Calculated properties

| Compound | Space group | Functional | E_above_hull [meV per atom] | E_coh per atom [eV per atom] | Density [g/cm³] |
|---|---|---|---|---|---|
| zirconium titanium oxide Zr₅Ti₇O₂₄ | P2, #3 | r²SCAN | 27 | 7.07 | 4.95 |